First-principles data

wurtzite ZnO, substitutional Cu impurity at the Zn site neighboring a substitutional N impurity at the O site, charge +2, spin 1, about Cs symmetry, nucleus: Zn with 4 O at 1.92 to 2.11 Å, 2.72 Å from the atom with the most spin, mean of 2 alike by PBEsol on HSE06 geometries (remark: the isotropic part lacks core polarization) → isotropic hyperfine coupling constant of ⁶⁷Zn 2.89 MHz, axial component (A∥ − A_iso)/2 of the ⁶⁷Zn hyperfine tensor 0.92 MHz
InGaZnO4 (P2/m), substitutional Ag impurity at the Ga site, Ga and Zn ordered in rows, charge +1, spin 1/2, about Cs symmetry, nucleus: Zn with 4 O at 1.95 to 1.99 Å, 1.99 Å from the atom with the most spin, mean of 2 alike by PBEsol on HSE06 geometries (remark: the isotropic part lacks core polarization) → isotropic hyperfine coupling constant of ⁶⁷Zn -10.3 MHz, axial component (A∥ − A_iso)/2 of the ⁶⁷Zn hyperfine tensor 2.65 MHz
diamond cubic Si (Fd-3m), C substitutional neighboring a Zn substitutional, charge -1, spin 1/2, about Cs symmetry, nucleus: Zn with 1 C at 2.12 Å and 3 Si at 2.42 to 2.53 Å, part of the defect, 2.51 Å from the atom with the most spin by DD-PBE0 on HSE06 geometries (remark: the isotropic part lacks core polarization) → isotropic hyperfine coupling constant of ⁶⁷Zn -12.5 MHz, axial component (A∥ − A_iso)/2 of the ⁶⁷Zn hyperfine tensor 8.08 MHz